Computed values

AlP (F-43m) with Zn on 6.25% of the Al sites (1.5×10²¹ cm⁻³), periodic array of neutral dopants, at the undoped r2SCAN lattice, no spin-orbit coupling by HSE06 on r2SCAN geometries (remark: not checked against measurements) -> zone-folding-corrected Fermi velocity ratio vF(doped)/vF(undoped band) 1.02, unfolded spectral weight at the Fermi wave vector kF 74 %, contribution of zinc orbitals to the band on the Fermi surface (FS) 5.7 %, fraction of the band on the replaced host atom prior to doping, at the Fermi surface 1.1 %
clean Cu(111), band of the C-O stretch of CO bonded to three Cu (one mode per cell) at the reacting site after the step Mo(CO)6 → Mo(CO)5* + CO*, slab model with a cell area of 0.9 nm² by r2SCAN+rVV10 (remark: such values missed their lab check in r2SCAN+rVV10; the product may have lower forms) -> vibrational frequency in the harmonic approximation 1886 cm-1